{"compound": "α-TeO2", "space_group": "P41212", "system": "P on O's site", "method": "r²SCAN", "remark": "this charge state isn't settled", "minimum P–Te interatomic distance in charge state -1 [Å]": 2.40, "off-center distance of the P dopant, charge state -1 [Å]": 0.56}
{"compound": "ZnTe", "space_group": "F-43m", "system": "P on Zn's site", "method": "r²SCAN+rVV10", "remark": "this charge state isn't settled", "minimum P–Te interatomic distance in charge state -1 [Å]": 2.62, "off-center distance of the P dopant, charge state -1 [Å]": 1.48}